DFT results

We ran PET-OMat-S (machine-learned potential) on W2VTiN2 (C2221, #20) and found that its volume is 11.9 Å³ per atom.
We ran DFT (PBEsol) on CdCa6Sr (P4/mmm, #123) (+0.8% biaxial strain in the (001) plane) and found that its volume is 37.7 Å³ per atom.
We ran GFN1-xTB (tight binding) on Ti5CN4 (C2/m, #12) (-3% biaxial strain in the (001) plane) and found that its volume is 9.0 Å³ per atom.
We ran PET-MAD-S 1.6 (machine-learned potential) on CuBa2H6 (Cmce, #64) and found that its volume is 13.4 Å³ per atom.
When NbTi3O8 (C222) is calculated with DFT (PBE), the volume is 12.1 Å³ per atom.
We ran rev-vdW-DF2 on Ru3HgC (Pm-3m) (-2% uniaxial strain along [110]) (remark: doubtful) and found that its volume is 13.5 Å³ per atom.
We ran MACE-MPA-0 (machine-learned potential) on In4TeSe2S (Cm, #8) and found that its volume is 30.4 Å³ per atom.
We ran PET-OMat-S (machine-learned potential) on Ta3CrV2C6 (C2/m, #12) (+0.8% biaxial strain in the (100) plane) and found that its volume is 10.3 Å³ per atom.